Simulation summary

Task: estimate the DFT (PBEsol) result for Sr$_2$GeSiN$_4$ [I-4, #82].
Answer: bulk modulus K 127 GPa

Task: estimate the SevenNet-l3i5 (machine-learned potential) result for Li2YRhO4 [P2/m].
Answer: bulk modulus K 91 GPa

Task: estimate the DFT (PBEsol) result for Zn$_5$SSe$_4$ [I-4, #82].
Answer: bulk modulus K 68 GPa

Task: estimate the DFT (PBEsol) result for B1 AlN.
Answer: bulk modulus K 262 GPa
When it is measured, the bulk modulus is 221 GPa (rocksalt).

Q: What does DFT (PBEsol) give for Ni$_3$Cu$_2$Pt [C2/m, #12]?
A: The bulk modulus K is 215 GPa.

Task: estimate the DFT (PBEsol) result for TaMoCN [Pmm2, #25].
Answer: bulk modulus K 364 GPa

Task: estimate the SevenNet-0 (machine-learned potential) result for SrAuF$_5$ [P-1, #2].
Answer: bulk modulus K 19 GPa

Task: estimate the PET-MAD-S 1.6 (machine-learned potential) result for LuZrPSe [R3m, #160].
Answer: bulk modulus K 101 GPa

Task: estimate the PET-OMat-S (machine-learned potential) result for Ga3Al3As4Sb2 [Cm].
Answer: bulk modulus K 55 GPa

Task: estimate the DFT (PBEsol) result for Cs$_2$Rb$_6$TeSe$_3$ [Fmm2, #42].
Answer: bulk modulus K 14 GPa

Q: What does MACE-MPA-0 (machine-learned potential) give for VNiGa [I4mm]?
A: The bulk modulus K is 156 GPa.

Task: estimate the PET-OMat-S (machine-learned potential) result for ZrMo2SiC4 [P3m1].
Answer: bulk modulus K 186 GPa

Task: estimate the MACE-MPA-0 (machine-learned potential) result for Na$_2$CdSnSe$_2$S$_2$ [C2, #5].
Answer: bulk modulus K 27 GPa

Q: What does DFT (PBEsol) give for HgInAlTe$_4$ [I-4, #82]?
A: The bulk modulus K is 28 GPa.

Q: What does DFT (PBEsol) give for BaCaZn$_2$Cd$_2$ [P-3m1, #164]?
A: The bulk modulus K is 37 GPa.

Q: What does PET-OMAD-S (machine-learned potential) give for GaAu$_2$Sb [R-3m, #166] (remark: doubtful: it relaxed to a cell whose proportions differ from the given one's by over 8%)?
A: The bulk modulus K is 102 GPa.